Formula; Case; Method; Remark; Result
the reaction NH2NH* → NHNH* + H* on Mo(321); -; harmonic transition-state theory on rev-vdW-DF2; this method missed its lab check on barriers; "decadic logarithm of the forward rate coefficient in s⁻¹ at 200 °C 6.8; decadic logarithm of the forward rate coefficient in s⁻¹ at 300 °C 8.0; decadic logarithm of the forward rate coefficient in s⁻¹ at 400 °C 8.8; common logarithm of the rate constant of the back reaction in s⁻¹ per site, at 300 °C and unit coverages -0.3"
reaction cyclo[C(CH2CH3)CH2CH2CHCH]* → EtCpH* + H* on Ru(10-11); EtCpH: 1-ethylcyclopentadiene; harmonic transition-state theory on rev-vdW-DF2; this method missed its lab check on barriers; "decadic logarithm of the forward rate coefficient in s⁻¹ at 200 °C 12.7; decadic logarithm of the forward rate coefficient in s⁻¹ at 300 °C 12.8; decadic logarithm of the forward rate coefficient in s⁻¹ at 400 °C 12.9; common logarithm of the rate constant of the back reaction in s⁻¹ per site, at 300 °C and unit coverages 6.7"
elementary step PF2O* + * → PFO* + F* on Rh(111); -; harmonic transition-state theory on rev-vdW-DF2; this method missed its lab check on barriers; "decadic logarithm of the forward rate coefficient in s⁻¹ at 200 °C 0.5; decadic logarithm of the forward rate coefficient in s⁻¹ at 300 °C 2.7; decadic logarithm of the forward rate coefficient in s⁻¹ at 400 °C 4.2; common logarithm of the rate constant of the back reaction in s⁻¹ per site, at 300 °C and unit coverages 7.0"
elementary step CHCHCHCHC(CH)O* + * → CHCHCHCHC(C)O* + H* on Ir(211); -; harmonic transition-state theory on r²SCAN+rVV10//rev-vdW-DF2; the same calculation in rev-vdW-DF2 missed its lab check on barriers; "decadic logarithm of the forward rate coefficient in s⁻¹ at 200 °C 3.3; decadic logarithm of the forward rate coefficient in s⁻¹ at 300 °C 5.1; decadic logarithm of the forward rate coefficient in s⁻¹ at 400 °C 6.4; common logarithm of the rate constant of the back reaction in s⁻¹ per site, at 300 °C and unit coverages 1.5"
the reaction CH3F* → CH3* + F* on Co/Si-terminated CoSi(100); -; harmonic transition-state theory on r²SCAN+rVV10//rev-vdW-DF2; "the same calculation in rev-vdW-DF2 missed its lab check on barriers; the slab's lower magnetic state isn't used"; "decadic logarithm of the forward rate coefficient in s⁻¹ at 200 °C 2.7; decadic logarithm of the forward rate coefficient in s⁻¹ at 300 °C 4.2; decadic logarithm of the forward rate coefficient in s⁻¹ at 400 °C 5.3; common logarithm of the rate constant of the back reaction in s⁻¹ per site, at 300 °C and unit coverages -11.7; log₁₀ of the surface reaction probability per collision from the gas phase at 300 °C -6.7"
reaction Ni(dmap)* → Ni(CH3N(CH2)CH2CH(CH3)O)* + H* on Ni(111); dmap: 1-dimethylamino-2-propoxide; harmonic transition-state theory on RPBE//rev-vdW-DF2; -; "decadic logarithm of the forward rate coefficient in s⁻¹ at 200 °C -2.5; decadic logarithm of the forward rate coefficient in s⁻¹ at 300 °C 0.1; decadic logarithm of the forward rate coefficient in s⁻¹ at 400 °C 2.0; common logarithm of the rate constant of the back reaction in s⁻¹ per site, at 300 °C and unit coverages 3.4"
SiH2CH3(ads) → CH3(ads) + SiH2(ads) on Si-terminated t-MoSi2(112); -; harmonic transition-state theory on rev-vdW-DF2; "this method missed its lab check on barriers; only an estimate, as no saddle converged"; "decadic logarithm of the forward rate coefficient in s⁻¹ at 200 °C 2.9; decadic logarithm of the forward rate coefficient in s⁻¹ at 300 °C 4.5; decadic logarithm of the forward rate coefficient in s⁻¹ at 400 °C 5.7; common logarithm of the rate constant of the back reaction in s⁻¹ per site, at 300 °C and unit coverages 1.7"
the reaction Si2H6* → SiH3SiH2* + H* on Si-terminated C54-TiSi2(111) precovered with 8.8 Si per nm²; 1.36 nm² cell; harmonic transition-state theory on rev-vdW-DF2; this method missed its lab check on clean surfaces' barriers; "decadic logarithm of the forward rate coefficient in s⁻¹ at 200 °C 3.9; decadic logarithm of the forward rate coefficient in s⁻¹ at 300 °C 5.3; decadic logarithm of the forward rate coefficient in s⁻¹ at 400 °C 6.2; common logarithm of the rate constant of the back reaction in s⁻¹ per site, at 300 °C and unit coverages 0.4; log₁₀ of the surface reaction probability per collision from the gas phase at 300 °C -7.0"
SiH2N(CH3)2(ads) → SiHN(CH3)2(ads) + H(ads) on Si-terminated tetragonal WSi2(112); -; harmonic transition-state theory on RPBE//rev-vdW-DF2; -; "decadic logarithm of the forward rate coefficient in s⁻¹ at 200 °C 8.1; decadic logarithm of the forward rate coefficient in s⁻¹ at 300 °C 9.0; decadic logarithm of the forward rate coefficient in s⁻¹ at 400 °C 9.6"
CH3CHCHC(CH3)O* → CH3CCHC(CH3)O* + H* on the Si-terminated CoSi2(111) surface; -; harmonic transition-state theory on rev-vdW-DF2; this method missed its lab check on barriers; "decadic logarithm of the forward rate coefficient in s⁻¹ at 200 °C 8.6; decadic logarithm of the forward rate coefficient in s⁻¹ at 300 °C 9.5; decadic logarithm of the forward rate coefficient in s⁻¹ at 400 °C 10.1; common logarithm of the rate constant of the back reaction in s⁻¹ per site, at 300 °C and unit coverages 10.5; log₁₀ of the surface reaction probability per collision from the gas phase at 300 °C 0.0"
the reaction CH3NCCH2* → CH3N* + CH2C* on Ru/Si-terminated CsCl-type RuSi(110); -; harmonic transition-state theory on r²SCAN+rVV10//rev-vdW-DF2; the same calculation in rev-vdW-DF2 missed its lab check on barriers; "decadic logarithm of the forward rate coefficient in s⁻¹ at 200 °C 3.1; decadic logarithm of the forward rate coefficient in s⁻¹ at 300 °C 5.0; decadic logarithm of the forward rate coefficient in s⁻¹ at 400 °C 6.3; common logarithm of the rate constant of the back reaction in s⁻¹ per site, at 300 °C and unit coverages 0.0; log₁₀ of the surface reaction probability per collision from the gas phase at 300 °C 0.0"
CH2CNCH2* → CH2CNCH* + H* on the Al-terminated RuAl(100) surface; -; harmonic transition-state theory on rev-vdW-DF2; "this method missed its lab check on barriers; the barrier may be too low, as DFT didn't follow the whole path"; "decadic logarithm of the forward rate coefficient in s⁻¹ at 200 °C -3.6; decadic logarithm of the forward rate coefficient in s⁻¹ at 300 °C -0.6; decadic logarithm of the forward rate coefficient in s⁻¹ at 400 °C 1.5; common logarithm of the rate constant of the back reaction in s⁻¹ per site, at 300 °C and unit coverages 6.2"